First-principles data

## Ni on Mo's site in free-standing monolayer 2H-MoS2
r2SCAN+rVV10 + spin-orbit coupling results
remark: such values missed their lab check
E(0/+) - E_VBM: 0.14 eV
E_CBM - E(0/+): 1.58 eV
(+1/0) transition level referenced to vacuum: -5.98 eV
E(-/0) - E_VBM: 1.23 eV
E_CBM - E(-/0): 0.49 eV
(0/-1) transition level referenced to vacuum: -4.89 eV

## gas-phase reaction ZrF4⁻ → ZrF3⁻ + F
ωB97M-V//ωB97X-D3(BJ) results
remark: not checked against measurements
energy of dissociation at 0 K: 6.25 eV

## aqueous HF + H3O⁺ etch step on an oxidized Zr nitride surface (cluster Zr(OH)3-NH2, Zr-N bond broken), 3 further explicit waters, etchant at 1 mol/L, its parts already together, a path on which the metal first binds the new group
PBE0-D3(BJ)/SMD//B3LYP-D4 results
remark: this method missed its lab check; the metal has fewer neighbors than in many solids, so may react far more easily than its film; the metal may hold too few waters; ωB97M-V's barriers on metals are below measured ones
Gibbs free energy of activation ΔG‡ at 25 °C for the greatest climb from the reactants or any previously reached minimum: 48.3 kJ mol⁻¹
log₁₀(k_TST/s⁻¹) per bond (25 °C, [preassociated etchant] = 1 M): 4.3

## B3 AlAs, Si on the Al site (SiAl), charge +1, no free-carrier scattering, 1e20 defects/cm³
HSE06 (partly with r2SCAN force constants) + T-matrix and Boltzmann transport results
remark: the same calculation in r2SCAN missed its lab check on dopants that give free carriers; the defect's scattering is probably a little low
mean inverse phonon lifetime at 0.5 THz from defect-induced force-constant changes alone: 0.0019 ns⁻¹
mean inverse phonon lifetime at 1 THz from defect-induced force-constant changes alone: 0.034 ns⁻¹
mean inverse phonon lifetime at 1.5 THz from defect-induced force-constant changes alone: 0.23 ns⁻¹
mean inverse phonon lifetime at 2 THz from defect-induced force-constant changes alone: 1.4 ns⁻¹
mean inverse phonon lifetime at 3 THz from defect-induced force-constant changes alone: 18 ns⁻¹
mean inverse phonon lifetime at 4 THz from defect-induced force-constant changes alone: 22 ns⁻¹

## W(CO)2(NH3)⁻(g) → W(CO)2⁻(g) + NH3(g)
ωB97M-V//ωB97X-D3(BJ) results
remark: not checked against measurements; spin-contaminated
energy of dissociation at 0 K: 0.60 eV

## a-HfO2 with a surface OH coverage of 6.7 per nm², reaction [C4H9S]* + Hf(OtBu)4 → OtBu* + [C4H9S]Hf(OtBu)3 (Hf(OtBu)4 = tetrakis(tert-butoxo)hafnium) at a full inhibitor layer of butanethiol (bound by BuSH + OH* → C4H9S* + H2O; 3.3 per nm²), 1.19 nm² cell
optB88-vdW//r2SCAN+rVV10 results
remark: not checked against measurements; one patch of a glass that a learned potential made; the separated products may be too high
reaction energy to the fully separated products, referenced to the separated reactants: 0.36 eV

## MoP (P-6m2, #187), isolated 3.98 nm thick (0001) slab, 25 atomic layers, both faces Mo-terminated
PBEsol on rescaled r2SCAN geometries results
remark: not checked against measurements
formation energy per atom relative to the bulk compound at 0 K (chemical potential of excess atoms taken from molybdenum metal): 0.156 eV atom⁻¹
excess energy normalised by nominal surface area (T = 0 K, extra atoms referred to molybdenum metal): 3.49 J/m²

## β-Si3N4(0001) with 6.0 OH and 6.0 NH per nm², etch step (*N)2(*NH)SiF + HCl(g) → (*N)(*NH)SiClF + *NH (HCl breaking the Si-N back bond (to *N)), 1.50 nm² cell
HSE06-D3(BJ)//r2SCAN+rVV10 results
remark: one edge is a state of the slab's back; the surface is metastable, as it has a lower form
theoretical pre-reaction bandgap of the thin slab with surface states: 4.99 eV
highest occupied level of the slab relative to the vacuum level before reaction: -7.22 eV
vacuum-referenced lowest unoccupied eigenvalue of the slab prior to the step: -2.22 eV
theoretical band gap of the thin slab with adsorbed products, including surface states: 5.01 eV

## amorphous In-Ga-Zn-O (In:Ga:Zn = 10:1:1), O atom (bonded to 2 In and 1 Ga; 3.97 Å from the defect) at interstitial H (charge -1; as a hydroxyl; nearest metals In at 2.6 Å, In at 2.6 Å, In at 2.6 Å, In at 2.7 Å and In at 3.4 Å)
r2SCAN results
remark: such values missed their lab check; a learned potential made the glass; it may ionize in a larger cell; metals trap two of the electrons, and in HSE06 such forms are almost never as stable as charge +1
nuclear quadrupole coupling constant C_Q of ¹⁷O: 4.59 MHz
asymmetry parameter of the nuclear quadrupole interaction: 0.48

## Mg-Zr co-doped wurtzite AlN with 8.33% Mg and 8.33% Zr on the cation sites, (0001) film at +1% biaxial strain, one quasi-random Al40Mg4Zr4N48 cell
r2SCAN results
remark: not checked against measurements
a-axis lattice constant: 3.210 angstrom
unit-cell dimension along the c axis: 4.974 angstrom

## the aqueous cleavage of the Si-O bond of Si(OSiH3)2F-OSiH3 (a cluster model of SiO2) by HCl, 3 further explicit waters, etchant at 1 mol/L, its parts already together, an alternative to the lowest path found, direct path with no adduct
PBE0-D3(BJ)/SMD//B3LYP-D4 results
remark: this method missed its lab check
Gibbs free energy of activation ΔG‡ at 25 °C for the greatest climb from the reactants or any previously reached minimum: 98.6 kJ mol⁻¹

## a free-standing (110) film of 3 cation layers cut from monoclinic (P21/c) ZrO2, bare
one-shot HSE06 on r2SCAN+rVV10 orbitals and geometries results
remark: not checked against measurements
surface formation energy (mean of both faces): 1.7 J/m²
total energy relative to the bulk m-phase (P21/c): 1366.1 meV per cation

## cubic antiperovskite Ca3AuN, r2SCAN structure
HSE06 results
resistivity–mean free path product, constant-λ approximation: 20.0 ×10⁻¹⁶ Ω m²

## zinc-blende GaAs (F-43m), Al on Ga's site, neutral, 1e20 defects/cm³
HSE06 (partly with r2SCAN force constants) + T-matrix and Boltzmann transport results
remark: the same calculation in r2SCAN missed its lab check
κ_ph at T = 200 K: 61.1 W/(m K)
κ_ph at T = 400 K: 29.5 W/(m K)
κ_ph at T = 600 K: 19.0 W/(m K)

## amorphous In-Ga-Zn-O (In:Ga:Zn = 1:1:2), O atom (bonded to 1 In and 3 Zn; 2.65 Å from the defect) at interstitial H (charge -1; as a hydroxyl; nearest metals Zn at 2.3 Å, Zn at 2.4 Å, In at 2.5 Å, Zn at 2.8 Å and Zn at 3.1 Å)
r2SCAN results
remark: not checked against measurements; a learned potential made the glass; metals trap two of the electrons, and in HSE06 such forms are almost never as stable as charge +1; without the cell's charged background, about 0.2 eV higher per unit of positive charge; with the core hole its sign may differ
initial-state O 1s binding energy relative to the average for oxygen in the defect-free film: -0.21 eV
change in the atom's initial-state O 1s binding energy on introducing the defect: -0.23 eV

## perovskite SrHfO3 with 1 Mg and 2 Nb both substituting for Hf per 8 formula units, lowest arrangement found, stress-free, space group P-1, pseudocubic axes a ≤ b ≤ c, single domain at 0 K and fixed strain
PBEsol results
remark: the same calculation in r2SCAN+rVV10 missed its lab check
smallest eigenvalue of the static dielectric tensor: 33.4
intermediate principal static dielectric constant: 36.2
max. principal static k-value: 45.3